Computed values

The (110) surface of HgBeS2 (space group I-42d) was studied in DFT-r2SCAN, where its E_surf equals 0.4 J/m2.
Within DFT-r2SCAN, the (10-1) surface of Sb3SiSe6 (space group R3) (remark: perhaps lowered by a distortion) is found to have an E_surf of 0.2 J/m2.